DFT results

- triclinic C₁₈H₂₄N₂O₄ in P-1, No. 2, at 2 GPa: PBEsol+D3(BJ) calculated band gap Eg 1.00 eV
- monoclinic La₅Sn₄ in C2/m, No. 12: HISS calculated band gap Eg 0.00 eV
- cubic Mo₃W₅ in Im-3m, No. 229: PBEsol+DMFT calculated band gap Eg 0.00 eV
- monoclinic PdSe₅ in C2/m, No. 12: PBEsol+DMFT calculated band gap Eg 0.00 eV
- 2H-TaS2 in P63/mmc, +2.4% uniaxial strain along [1-100]: HSE06+D3(BJ) calculated band gap Eg 0.00 eV
- cubic GeLiLuNi in F-43m, No. 216, in the LiLuNiSi lattice: EV93 calculated band gap Eg 0.62 eV
- trigonal NbSe₈Sn₂Ti in P3m1, No. 156, (0001)-plane biaxial strain: -3%, cell clamped out of plane: r2SCAN+rVV10 calculated band gap Eg 0.00 eV
- Cs2YScSe4 in P-3m1: vdW-DF3-opt2 calculated band gap Eg 1.60 eV
- orthorhombic CHf₃N₃Nb in Amm2, No. 38: TM calculated band gap Eg 0.00 eV
- GaAl4N2Sb3 in R3m: r2SCAN meta-GGA calculated band gap Eg 0.00 eV
- triclinic C₆H₁₂AgN₂O₈ in P-1, No. 2: HSE06+D3(BJ) calculated band gap Eg 0.00 eV
- Co4ZnIn3 in P4/mmm: DFT-LDA calculated band gap Eg 0.00 eV
- orthorhombic Co₆HfSi₆TaTi in Fmm2, No. 42, at 10 GPa: DFT (PBEsol) calculated band gap Eg 0.00 eV
- hexagonal Au₂Ba in P6/mmm, No. 191: HSE12s calculated band gap Eg 0.00 eV
- rhombohedral MnO₃Pt in R-3, No. 148: PBEsol+DMFT calculated band gap Eg 1.95 eV
- monoclinic O₈PSbSrZr in Cm, No. 8, in the SrZrSbAsO₈ lattice: DD-RSH-CAM calculated band gap Eg 6.98 eV
- 2H-aluminum monophosphide, -1.5% isotropic strain within the (0001) plane: GW (G₀W₀@PBEsol) calculated band gap Eg 2.71 eV; vs experimental value: unstrained AlP (F-43m): band gap 2.45 eV (300 K)
- tetragonal double perovskite strontium iron niobate: GW (G₀W₀@r2SCAN) (remark: not the ground state) calculated band gap Eg 2.49 eV; vs experimental value: Sr2FeNbO6 (cubic double perovskite, Fm-3m): band gap 2.06 eV
- fcc elemental rhodium, +1% [110] uniaxial strain: PBEsol+DMFT calculated band gap Eg 0.00 eV; vs experimental value: unstrained Rh (Fm-3m): band gap 0 eV (a metal, no gap)
- thiourea (thiocarbamide) phase VI in Pnma, No. 62, at 3 GPa: DFT-LDA calculated band gap Eg 2.81 eV
- SrAuCuGe2 in I-4m2: OFR2 calculated band gap Eg 0.00 eV
- trigonal LaO₆ScW in P312, No. 149, in the LaAlWO₆ lattice: DD-RSH-CAM calculated band gap Eg 5.81 eV
- monoclinic AgAs₂Cs₄Cu in C2/m, No. 12: HSE06 hybrid DFT calculated band gap Eg 1.70 eV
- monoclinic Cu₂GeS₃TeZn in Cm, No. 8, P1 ordering, 50% unlike pairs: r2SCAN meta-GGA calculated band gap Eg 0.44 eV
- tetragonal IrTa₂ in I4/mmm, No. 139, +2% [001] uniaxial strain: HSE06 hybrid DFT calculated band gap Eg 0.00 eV
- hexagonal TiCr₂AlC₂ (chromium titanium aluminium carbide) in P6₃/mmc, No. 194, at 5 GPa: PBEsol+SOC calculated band gap Eg 0.00 eV
- Si2CGe in Cmm2, +3% uniaxial strain along [001]: AM05 calculated band gap Eg 0.00 eV
- Hf2TiNi4Ge4 in Immm, +1.6% uniaxial strain along [010], other dimensions held: HSE06 hybrid DFT calculated band gap Eg 0.00 eV
- rhombohedral Ni₉ScY₂ in R-3m, No. 166, at 4.5 GPa: PBEsol+DMFT calculated band gap Eg 0.00 eV
- trigonal In₂MgS₃ in P-3m1, No. 164: DFT-LDA calculated band gap Eg 0.00 eV
- trigonal CNNb₂V₂ in P3m1, No. 156: HSE06 hybrid DFT calculated band gap Eg 0.00 eV
- trigonal SSn₃Te₅ in P3m1, No. 156: HSE06+D3(BJ) calculated band gap Eg 0.00 eV